Computed values

compound & space group & theory & DOS at the Fermi level [per eV per atom] \\
\hline
Co5Fe6Mn & Cmmm, #65 & DFT (r2SCAN) & 0.46 \\
AlAu4Mn2Mg & P4/mmm, #123 & DFT (r2SCAN) & 0.31 \\